{"compound": "gamma titanium aluminide", "method": "DFT-LDA", "average DOS within approximately ±0.2 eV of the Fermi level [states/eV per atom]": 0.896, "mean Fermi velocity ⟨v_F⟩ [10⁵ m/s]": 3.717}
{"compound": "ordered AlSb0.5As0.5", "space_group": "No. 123", "system": "+2.4% strain along the [110] axis, no transverse cell relaxation", "method": "DFT (PBEsol)", "remark": "doubtful", "total energy per atom referenced to zero strain [meV per atom]": 5.188}
{"compound": "GeTiO4", "space_group": "Cmmm", "method": "r2SCAN meta-GGA", "V/N [Å³ per atom]": 9.9}
{"compound": "CoNiCu", "space_group": "No. 99", "method": "vdW-DF-cx", "computed band gap [eV]": 0.00}
{"compound": "Sr5N2S2", "space_group": "C2/m", "method": "r²SCAN+SOC", "V/N [Å³ per atom]": 25.2}
{"compound": "HfPdZn2", "space_group": "No. 216", "method": "r2SCAN meta-GGA", "formation energy per atom [eV atom⁻¹]": -0.43}
{"compound": "ordered SbTeSe0.5S0.5", "space_group": "No. 2", "method": "r2SCAN meta-GGA", "remark": "doubtful: this method may have relaxed the cell to another structure than the given one", "hole conductivity effective mass (directional harmonic mean) [m_0]": 0.678, "G_H [GPa]": 5.38, "Young's modulus (Voigt–Reuss–Hill average) [GPa]": 13.85, "max. Γ phonon freq. (computed cell) [1/cm]": 341.1}
{"compound": "ordered Mg0.5Zn0.5O", "space_group": "No. 141", "method": "DFT (PBEsol)", "remark": "without LO-TO splitting", "highest optical phonon frequency at Γ [1/cm]": 493}
{"compound": "CuAgCoBr4", "space_group": "No. 82", "system": "+3% uniaxial deformation along [110]", "method": "SOGGA", "net spin moment [μB per atom]": 0.43}
{"compound": "LiGaSTe", "space_group": "No. 24", "method": "DFT (PBEsol)", "remark": "doubtful", "electron effective mass [m_0]": 0.30}
{"compound": "Ge2Sn2Si3C", "space_group": "Amm2", "method": "r²SCAN+SOC", "V/N [Å³ per atom]": 21.5}
{"compound": "ordered RbNaSe0.5Te0.5", "space_group": "No. 99", "method": "PET-OMAD-S (machine-learned potential)", "incompressibility [GPa]": 18}
{"compound": "ordered Zn0.5Hg0.5S0.25Se0.5Te0.25", "space_group": "No. 25", "method": "HSE06 hybrid DFT", "formation energy referenced to the Pmm2 phases of Hg4SSe2Te and Zn4SSe2Te [meV per atom]": 15.51}
{"compound": "CrMn2Ga", "space_group": "No. 225", "system": "+1.2% equibiaxial strain in (001)", "method": "r²SCAN+SOC", "remark": "doubtful: the run may have ended in a false, metastable or unconverged electronic or spin state", "average DOS within approximately ±0.2 eV of the Fermi level [states/eV per atom]": 0.858, "largest local magnetic moment (spin contribution) [μB]": 3.817, "largest single-atom μ_orb (magnitude) [μB]": 0.021}
{"compound": "In2B2PSb3", "space_group": "No. 160", "method": "GAM", "formation energy per atom [eV atom⁻¹]": 0.42}
{"compound": "InGa2AlSb2As2", "space_group": "Amm2", "method": "r²SCAN-L", "formation energy referenced to the Amm2 phases of InGa2AlSb4 and InGa2AlAs4 [meV per atom]": 31.61}